r2SCAN run on Rb3TlBe2F8 [P-3m1] finished: mean Bader charge (Rb) = 0.91 e, mean Bader charge (Tl) = 0.88 e, mean Bader charge (Be) = 1.78 e, mean Bader charge (F) = -0.90 e
r2SCAN run on YbAg2 [Imma] finished: states at Fermi level with spin-orbit coupling = 1.26 per eV per atom
r²SCAN+U run on V5O12 [P2_1/c] finished: magnetisation = 0.047 T
r²SCAN+rVV10 run on (C4H4N2)(C2I2F4) [P-1] finished: gap slope with pressure = -65.4 meV/GPa, calculated gap slope with log volume = 0.68 eV, calculated least direct gap slope with log volume = 0.12 eV, hydrostatic bulk modulus = 10.4 GPa
r²SCAN+rVV10 run on ordered Rb1.5Li0.5Se [Ibam] finished: energy of formation = -1.26 eV/atom
r²SCAN+U run on BaCuFeF7 [Cc] finished: energy above hull = 11 meV/atom, density = 4.91 g/cm³
r2SCAN run on Cu5Al2Si [Pbam] finished: reflectance (450 nm) = 65 %, reflectance (550 nm) = 66 %, reflectance (633 nm) = 67 %, reflectance (650 nm) = 68 %
HSE06 run on Sr2Nb2O7 [C2/m] finished: calculated band gap = 5.60 eV; vs measured: Sr2Nb2O7 (layered perovskite, Cmc21): band gap = 4.0 eV
r2SCAN run on NdPt5 [P6/mmm] finished: bulk modulus = 201 GPa
r²SCAN+rVV10 run on Rb4CdBr6 [R-3c] finished: electrons per atom (filled shells, Rb 4p) = 6.0, band centre from the valence band top (filled shells, Rb 4p) = -9.00 eV, electrons per atom (filled shells, Cd 4d) = 10, band centre from the valence band top (filled shells, Cd 4d) = -6.79 eV, electrons per atom (filled shells, Br 4p) = 5.7, band centre from the valence band top (filled shells, Br 4p) = -0.84 eV
r2SCAN run on AgRhSe4 [P2/m] finished: volume = 21.9 Å³/atom
r2SCAN run on BaCuAl2 [R3m] finished: states at the Fermi level per eV per atom of its element (Ba 5d) = 0.85, states at the Fermi level per eV per atom of its element (Cu 3d) = 0.088, states at the Fermi level per eV per atom of its element (Al 3p) = 0.49